Relaxed structures from a DFT study of interstitial Cu at the Ga core of the perfect 60° dislocation in GaAs (F-43m)

They can include metastable forms and reference structures, such as a clean host or a free molecule. Learned potentials proposed many of the starting structures, and made any amorphous part.

The defect in the dipole's cell (As288CuGa288, charge -1), relaxed in r2SCAN:
577
Lattice="18.9511 -19.7375 -0.8986 22.6495 19.7375 0.508 0 0 16.0337" pbc="T T T"
As 24.796 -0.434 -0.224
As 23.014 -3.711 0.011
Ga 18.334 -2.885 -0.003
Ga 25.322 -2.87 0.016
Ga 23.177 -6.175 0.14
As 16.099 -3.761 0.085
As 20.648 -16.859 0.207
Ga 23.025 -16.026 0.205
As 23.188 -13.56 0.235
As 25.605 -10.276 0.229
Ga 20.921 -9.457 0.222
As 20.87 -6.997 0.162
As 27.955 -6.92 0.206
Ga 16.264 -6.202 0.224
As 30.335 -3.427 0.173
Ga 16.103 -16.045 0.272
As 16.265 -13.59 0.329
Ga 25.552 -12.766 0.25
Ga 18.569 -12.748 0.266
As 18.617 -10.292 0.267
Ga 27.952 -9.437 0.269
Ga 30.296 -5.978 0.268
Ga 14.061 -9.492 0.388
As 14.009 -7.068 0.391
Ga 11.647 -3.022 0.416
As 11.142 -0.647 0.384
As 11.778 -10.303 0.514
Ga 32.872 -2.7 0.482
Ga 9.474 -6.372 0.623
As 40.459 -0.444 0.646
As 7.161 -7.048 0.728
As 9.473 -3.989 0.745
As 33.417 -0.274 0.736
Ga 35.863 0.439 0.693
Ga 30.177 0.827 0.768
As 36.439 2.857 0.845
Ga 5.173 -2.856 0.876
Ga 1.218 0.441 1.039
Ga 32.098 3.929 1.011
Ga 34.428 7.024 0.965
As 5.714 -0.44 1.071
Ga 8.138 0.328 1.066
As 8.823 2.743 1.137
As 32.119 6.329 1.066
As 29.825 3.196 1.246
As 11.314 6.002 1.249
Ga 29.811 10.282 1.17
Ga 11.357 3.45 1.264
Ga 13.65 6.924 1.326
Ga 27.544 7.105 1.271
As 13.656 9.445 1.272
As 27.511 9.519 1.274
Ga 16.003 10.267 1.345
As 16.068 12.752 1.345
Ga 25.33 13.592 1.344
Ga 25.441 3.741 1.423
As 18.403 6.148 1.409
As 25.305 6.19 1.363
Ga 20.71 6.978 1.408
As 20.668 9.44 1.378
Ga 22.973 10.28 1.355
As 23.028 12.737 1.38
Ga 18.428 13.551 1.39
As 18.633 16.013 1.443
As 25.505 16.044 1.419
As 14.445 -0.548 1.544
As 16.25 2.832 1.463
As 23.203 2.862 1.515
Ga 18.553 3.682 1.495
Ga 21.006 16.859 1.457
As 21.348 -0.447 1.75
Ga 16.674 0.382 1.668
Ga 23.599 0.422 1.739
As 28.162 -0.387 1.784
As 19.515 -3.724 2.024
Ga 21.791 -2.887 1.985
As 26.596 -3.668 2.067
Ga 14.932 -2.934 2.072
Ga 28.939 -2.767 2.101
Ga 19.533 -16.025 2.219
Ga 22.034 -12.738 2.24
As 22.088 -10.273 2.228
Ga 24.418 -9.458 2.223
As 17.415 -7.024 2.228
As 24.382 -6.985 2.161
Ga 19.692 -6.179 2.159
Ga 26.707 -6.142 2.187
As 17.2 -16.887 2.254
As 19.705 -13.568 2.261
Ga 15.155 -12.754 2.347
As 29.118 -10.317 2.292
Ga 17.472 -9.473 2.276
As 31.478 -6.883 2.299
As 15.187 -10.314 2.376
Ga 12.869 -6.271 2.412
Ga 33.859 -6.121 2.44
As 12.751 -3.858 2.399
Ga 10.634 -9.528 2.541
As 34.031 -3.643 2.471
As 10.612 -7.128 2.599
Ga 36.467 -2.866 2.551
As 37.019 -0.442 2.637
Ga 39.381 0.414 2.649
Ga 6.074 -6.207 2.757
Ga 8.463 -3.096 2.791
As 6.161 -3.776 2.855
Ga 32.369 0.668 2.882
Ga 35.396 3.737 2.87
As 35.512 6.173 2.947
As 2.281 -0.414 3.042
As 33.092 3.026 2.998
As 9.053 -0.729 3.093
Ga 4.656 0.436 3.075
As 5.206 2.864 3.106
Ga 7.653 3.62 3.136
Ga 30.98 7.106 3.093
As 30.96 9.512 3.149
Cu 30.014 0.311 3.167
As 7.759 6.112 3.161
Ga 10.138 6.892 3.232
As 12.667 2.703 3.307
Ga 28.739 3.944 3.266
As 28.688 6.347 3.261
Ga 12.487 10.324 3.255
Ga 26.388 10.317 3.296
As 26.423 12.751 3.335
Ga 13.147 0.231 3.426
As 26.579 2.925 3.442
Ga 14.987 3.634 3.424
As 14.877 6.12 3.354
As 21.878 6.158 3.42
Ga 17.206 6.963 3.399
Ga 24.158 7.007 3.371
As 17.18 9.439 3.36
As 24.11 9.457 3.354
Ga 19.509 10.26 3.381
As 19.574 12.725 3.394
Ga 21.902 13.562 3.394
Ga 24.436 16.891 3.439
As 19.762 2.854 3.526
Ga 22.036 3.701 3.505
As 22.103 16.02 3.455
As 17.894 -0.45 3.722
Ga 20.154 0.407 3.717
Ga 26.979 0.5 3.724
As 24.771 -0.439 3.792
As 23.009 -3.714 4.02
Ga 18.335 -2.884 4.007
Ga 25.314 -2.87 4.023
Ga 23.175 -6.176 4.149
As 16.099 -3.759 4.094
As 20.645 -16.859 4.215
Ga 23.024 -16.026 4.213
As 23.188 -13.559 4.243
As 25.607 -10.274 4.238
Ga 20.921 -9.457 4.23
As 20.869 -6.997 4.171
As 27.963 -6.916 4.212
Ga 16.265 -6.2 4.232
As 30.362 -3.417 4.175
Ga 16.111 -16.041 4.27
As 16.269 -13.588 4.334
Ga 25.552 -12.765 4.259
Ga 18.571 -12.746 4.272
As 18.618 -10.291 4.275
Ga 27.954 -9.434 4.277
Ga 30.308 -5.974 4.271
Ga 14.064 -9.488 4.395
As 14.01 -7.065 4.399
Ga 11.646 -3.023 4.425
As 11.142 -0.648 4.393
As 11.782 -10.294 4.522
Ga 32.942 -2.73 4.481
Ga 9.474 -6.374 4.631
As 7.161 -7.052 4.737
As 40.438 -0.436 4.66
As 33.66 -0.343 4.683
Ga 36.008 0.422 4.666
As 9.472 -3.99 4.753
As 36.457 2.858 4.842
Ga 5.174 -2.857 4.885
Ga 32.109 3.983 5.027
Ga 34.435 7.036 4.97
As 5.719 -0.441 5.079
Ga 8.141 0.328 5.075
Ga 1.205 0.442 5.05
As 8.824 2.743 5.146
As 32.12 6.369 5.079
As 29.867 3.161 5.23
Ga 29.812 10.276 5.179
Ga 11.357 3.45 5.273
As 11.314 6.002 5.257
Ga 13.65 6.924 5.334
Ga 27.551 7.095 5.285
As 13.656 9.445 5.28
As 27.513 9.512 5.288
Ga 25.436 3.745 5.435
As 18.403 6.147 5.418
As 25.306 6.192 5.376
Ga 20.71 6.978 5.419
As 20.669 9.44 5.387
Ga 16.002 10.27 5.353
Ga 22.973 10.279 5.366
As 23.029 12.736 5.389
As 16.065 12.757 5.353
Ga 18.426 13.555 5.4
Ga 25.331 13.592 5.355
As 25.507 16.043 5.428
As 16.25 2.832 5.473
As 23.201 2.861 5.529
Ga 18.553 3.682 5.505
As 18.629 16.018 5.455
Ga 21.001 16.864 5.468
As 14.444 -0.548 5.553
Ga 30.434 0.827 5.566
As 28.319 -0.34 5.716
Ga 16.672 0.382 5.679
As 21.349 -0.444 5.769
Ga 23.602 0.42 5.759
As 19.517 -3.721 6.034
Ga 21.792 -2.884 5.995
As 26.609 -3.651 6.067
Ga 14.932 -2.934 6.08
Ga 28.954 -2.751 6.091
Ga 19.532 -16.024 6.228
Ga 22.035 -12.735 6.248
As 22.091 -10.27 6.236
Ga 24.422 -9.452 6.231
As 17.417 -7.02 6.236
As 24.39 -6.976 6.167
Ga 19.695 -6.176 6.168
Ga 26.718 -6.131 6.19
As 17.197 -16.884 6.263
As 19.705 -13.566 6.269
As 29.118 -10.317 6.3
Ga 17.477 -9.466 6.285
As 31.479 -6.885 6.308
Ga 15.17 -12.74 6.354
As 15.194 -10.304 6.384
Ga 12.869 -6.271 6.421
As 12.75 -3.858 6.408
Ga 33.859 -6.126 6.455
As 34.032 -3.647 6.506
Ga 10.636 -9.528 6.551
As 10.612 -7.129 6.608
Ga 36.466 -2.866 6.57
As 37.011 -0.441 6.688
Ga 39.378 0.416 6.684
Ga 32.588 0.681 6.657
Ga 6.074 -6.21 6.766
Ga 8.462 -3.098 6.8
As 6.16 -3.778 6.864
Ga 35.438 3.771 6.867
As 2.287 -0.413 7.045
As 33.153 3.054 6.979
As 35.531 6.198 6.951
As 9.051 -0.73 7.103
Ga 4.66 0.437 7.08
As 5.207 2.865 7.113
Ga 7.654 3.62 7.144
Ga 30.987 7.111 7.113
As 7.759 6.112 7.169
Ga 10.138 6.891 7.24
As 30.961 9.514 7.164
As 12.665 2.703 7.316
Ga 28.76 3.907 7.258
As 28.707 6.318 7.268
Ga 12.488 10.323 7.262
Ga 26.39 10.312 7.308
As 26.423 12.747 7.346
Ga 13.145 0.231 7.434
As 26.592 2.924 7.447
Ga 14.985 3.634 7.433
As 14.876 6.12 7.363
As 21.879 6.158 7.431
Ga 17.204 6.962 7.407
Ga 24.159 7.005 7.384
As 17.179 9.437 7.366
As 24.11 9.456 7.365
Ga 19.508 10.259 7.389
As 19.574 12.724 7.401
Ga 21.902 13.563 7.401
Ga 24.438 16.893 7.445
As 19.762 2.855 7.537
Ga 22.037 3.702 7.517
As 22.105 16.02 7.46
As 17.893 -0.45 7.733
Ga 20.151 0.407 7.73
Ga 27.097 0.52 7.698
As 24.862 -0.423 7.779
As 23.021 -3.704 8.027
Ga 18.334 -2.884 8.016
Ga 25.33 -2.863 8.028
As 16.099 -3.76 8.103
As 20.649 -16.857 8.223
Ga 23.026 -16.024 8.221
As 25.607 -10.274 8.246
Ga 20.925 -9.453 8.238
As 20.875 -6.992 8.179
As 27.96 -6.917 8.219
Ga 16.264 -6.2 8.24
Ga 23.183 -6.169 8.155
As 30.34 -3.431 8.181
Ga 16.112 -16.043 8.281
As 16.27 -13.587 8.343
As 23.189 -13.558 8.251
Ga 25.553 -12.764 8.267
Ga 18.573 -12.745 8.282
As 18.621 -10.288 8.283
Ga 27.953 -9.435 8.284
Ga 30.303 -5.982 8.279
Ga 14.063 -9.489 8.404
As 14.009 -7.066 8.408
Ga 11.646 -3.024 8.433
As 11.14 -0.649 8.402
As 11.781 -10.3 8.531
Ga 32.884 -2.729 8.49
Ga 9.473 -6.375 8.64
As 7.16 -7.052 8.747
As 40.47 -0.445 8.665
As 33.484 -0.304 8.687
Ga 35.908 0.438 8.68
As 9.472 -3.992 8.762
Ga 5.172 -2.856 8.893
As 36.449 2.863 8.853
Ga 32.138 3.941 9.029
Ga 34.436 7.029 8.979
As 5.713 -0.439 9.09
Ga 8.137 0.328 9.084
Ga 1.224 0.443 9.057
As 32.127 6.337 9.085
As 8.822 2.742 9.155
As 29.897 3.113 9.24
Ga 29.811 10.276 9.191
Ga 11.355 3.449 9.281
As 11.313 6.001 9.266
Ga 13.649 6.923 9.343
Ga 27.563 7.071 9.292
As 13.655 9.444 9.289
As 27.518 9.494 9.294
As 18.401 6.149 9.427
As 25.312 6.184 9.383
Ga 20.707 6.98 9.427
As 20.666 9.442 9.396
Ga 16.003 10.263 9.361
Ga 22.97 10.282 9.374
As 16.07 12.746 9.36
As 23.026 12.739 9.398
Ga 18.429 13.548 9.408
Ga 25.328 13.598 9.361
As 25.504 16.048 9.437
As 16.249 2.832 9.482
As 23.214 2.857 9.533
Ga 18.552 3.683 9.514
Ga 25.452 3.736 9.456
As 18.638 16.01 9.463
Ga 21.01 16.859 9.476
As 14.442 -0.549 9.561
Ga 16.67 0.382 9.687
Ga 23.643 0.417 9.745
As 21.377 -0.44 9.764
As 28.292 -0.358 9.774
As 19.521 -3.718 10.04
Ga 21.797 -2.882 10.001
As 26.611 -3.654 10.077
Ga 14.931 -2.934 10.089
Ga 28.962 -2.768 10.123
Ga 30.291 0.889 10.108
Ga 19.535 -16.023 10.235
As 22.092 -10.269 10.245
Ga 24.422 -9.452 10.24
As 17.42 -7.018 10.244
As 24.39 -6.976 10.176
Ga 19.697 -6.173 10.175
Ga 26.718 -6.133 10.2
As 17.203 -16.883 10.269
As 19.708 -13.564 10.278
Ga 22.037 -12.734 10.256
As 29.117 -10.317 10.308
Ga 17.479 -9.465 10.293
As 31.476 -6.885 10.317
Ga 15.173 -12.738 10.364
As 15.195 -10.302 10.393
Ga 12.868 -6.273 10.43
As 12.75 -3.859 10.416
Ga 33.859 -6.132 10.453
As 34.032 -3.656 10.487
Ga 10.635 -9.531 10.559
As 10.612 -7.131 10.616
Ga 36.467 -2.87 10.568
As 37.026 -0.445 10.646
Ga 39.389 0.417 10.663
Ga 6.074 -6.208 10.774
Ga 8.463 -3.097 10.808
Ga 32.604 0.709 10.78
As 6.161 -3.776 10.871
Ga 35.45 3.776 10.885
As 33.161 3.075 11.018
As 35.533 6.201 10.964
As 9.052 -0.73 11.11
As 2.279 -0.412 11.064
Ga 4.655 0.437 11.094
As 5.204 2.865 11.123
Ga 30.992 7.099 11.117
Ga 7.652 3.62 11.153
As 7.758 6.112 11.177
Ga 10.137 6.892 11.249
As 30.962 9.505 11.169
As 12.666 2.703 11.324
Ga 28.792 3.88 11.295
As 28.715 6.296 11.279
Ga 12.486 10.323 11.271
Ga 26.387 10.318 11.302
As 26.422 12.751 11.347
Ga 13.145 0.231 11.443
Ga 14.985 3.635 11.441
As 14.875 6.121 11.372
As 21.879 6.156 11.434
Ga 17.204 6.963 11.417
Ga 24.158 7.005 11.387
As 17.178 9.44 11.379
As 24.11 9.456 11.369
Ga 19.507 10.261 11.4
As 19.572 12.726 11.414
Ga 21.9 13.564 11.412
As 19.765 2.854 11.541
As 26.607 2.908 11.461
Ga 22.041 3.698 11.52
As 22.102 16.022 11.476
Ga 24.435 16.894 11.457
As 17.9 -0.449 11.734
Ga 20.162 0.407 11.725
Ga 27.066 0.488 11.742
As 24.835 -0.432 11.799
As 23.017 -3.71 12.035
Ga 18.336 -2.884 12.022
Ga 25.325 -2.87 12.039
As 16.1 -3.759 12.11
As 20.641 -16.858 12.234
Ga 23.022 -16.026 12.231
Ga 20.924 -9.455 12.247
As 20.873 -6.994 12.187
As 27.959 -6.917 12.23
Ga 16.265 -6.201 12.248
Ga 23.18 -6.173 12.164
As 30.348 -3.428 12.204
Ga 16.12 -16.04 12.29
As 23.187 -13.559 12.261
Ga 25.551 -12.765 12.276
Ga 18.575 -12.744 12.29
As 18.621 -10.288 12.292
As 25.606 -10.274 12.255
Ga 27.953 -9.436 12.294
Ga 30.304 -5.981 12.291
As 16.274 -13.586 12.352
Ga 14.062 -9.491 12.412
As 14.009 -7.066 12.416
Ga 11.646 -3.024 12.441
As 11.14 -0.649 12.411
As 11.779 -10.301 12.54
Ga 32.914 -2.767 12.489
Ga 9.474 -6.374 12.648
As 33.658 -0.384 12.649
As 40.426 -0.434 12.683
Ga 36.014 0.424 12.67
As 7.161 -7.053 12.753
As 9.472 -3.991 12.77
Ga 5.174 -2.856 12.901
As 36.466 2.861 12.863
Ga 34.43 7.027 12.992
As 5.718 -0.44 13.097
Ga 8.141 0.329 13.092
Ga 1.198 0.443 13.071
Ga 32.096 3.941 13.059
As 32.119 6.337 13.1
As 8.823 2.743 13.162
Ga 29.812 10.275 13.195
As 29.878 3.067 13.306
Ga 11.357 3.45 13.289
As 11.314 6.002 13.274
Ga 27.55 7.096 13.277
As 13.655 9.446 13.298
As 27.513 9.513 13.289
As 18.403 6.147 13.434
As 25.309 6.188 13.385
Ga 13.649 6.925 13.351
Ga 20.71 6.977 13.433
As 20.668 9.439 13.403
Ga 16.001 10.272 13.372
Ga 22.972 10.279 13.38
As 23.028 12.736 13.405
As 16.062 12.76 13.374
Ga 18.423 13.556 13.418
Ga 25.33 13.593 13.368
As 25.507 16.044 13.443
As 16.25 2.831 13.488
As 23.212 2.86 13.539
Ga 18.553 3.681 13.519
Ga 25.452 3.739 13.455
As 18.624 16.021 13.476
Ga 20.997 16.866 13.487
As 14.446 -0.548 13.568
Ga 16.675 0.382 13.691
As 21.359 -0.444 13.772
As 28.292 -0.36 13.795
Ga 23.615 0.419 13.755
As 19.519 -3.721 14.049
Ga 21.795 -2.885 14.009
As 26.6 -3.662 14.087
Ga 14.933 -2.934 14.097
Ga 28.943 -2.762 14.132
Ga 19.529 -16.026 14.249
Ga 24.419 -9.456 14.249
As 24.385 -6.981 14.185
Ga 19.695 -6.175 14.184
Ga 26.712 -6.138 14.211
Ga 30.345 0.799 14.194
As 17.192 -16.885 14.287
As 19.704 -13.567 14.288
Ga 22.034 -12.737 14.266
As 22.089 -10.272 14.254
As 29.117 -10.317 14.317
Ga 17.477 -9.466 14.301
As 17.418 -7.019 14.253
As 31.474 -6.883 14.33
Ga 15.172 -12.74 14.371
As 15.194 -10.304 14.401
Ga 12.87 -6.27 14.438
As 12.751 -3.857 14.425
Ga 33.853 -6.119 14.476
As 34.016 -3.637 14.529
Ga 10.638 -9.526 14.568
As 10.614 -7.127 14.625
Ga 36.453 -2.862 14.587
Ga 32.69 0.654 14.632
As 36.972 -0.434 14.718
Ga 39.354 0.418 14.705
Ga 6.074 -6.208 14.781
Ga 8.463 -3.097 14.816
As 6.161 -3.776 14.88
Ga 35.443 3.774 14.891
As 33.163 3.041 15.007
As 35.533 6.198 14.971
As 9.053 -0.729 15.119
As 2.284 -0.414 15.062
Ga 4.658 0.436 15.097
As 5.206 2.865 15.13
Ga 30.988 7.115 15.127
Ga 7.653 3.62 15.161
As 7.759 6.112 15.186
As 30.964 9.518 15.178
As 12.667 2.703 15.332
Ga 28.772 3.985 15.267
As 28.69 6.376 15.276
Ga 10.138 6.892 15.257
Ga 12.486 10.325 15.281
Ga 26.388 10.315 15.313
Ga 14.987 3.634 15.449
As 14.876 6.121 15.379
As 21.879 6.157 15.443
Ga 17.205 6.962 15.424
Ga 24.159 7.005 15.393
As 17.179 9.439 15.384
As 24.109 9.456 15.377
Ga 19.509 10.259 15.405
As 19.574 12.724 15.417
As 26.423 12.749 15.356
Ga 21.902 13.562 15.417
Ga 13.148 0.232 15.45
As 19.762 2.854 15.549
As 26.61 2.94 15.463
Ga 22.037 3.699 15.526
As 22.104 16.02 15.477
Ga 24.437 16.891 15.462
As 17.894 -0.451 15.743
Ga 20.153 0.406 15.736
Ga 27.006 0.507 15.696
